amorphous SiO₂ with 4.1 OH/nm², band of the rock of CH3 bonded to N (mixed with the antisymmetric deformation of CH3 bonded to N; the highest in wavenumber of 4 such; one mode per cell) at the reacting site after the step O-H* + O-Hf(C5H5)(NMe2)2* → (O)2Hf(C5H5)(NMe2)* + HNMe2 (earlier: HfCp(NMe2)3 binds at O-H and loses NMe2 as HNMe2), A_cell = 1.5 nm²
functional: DFT-PBEsol
remark: not checked against measurements; one small patch, and a learned potential made the glass; the product may have lower forms
absolute IR intensity A per cell (E-field perpendicular to the surface): 1.5 km/mol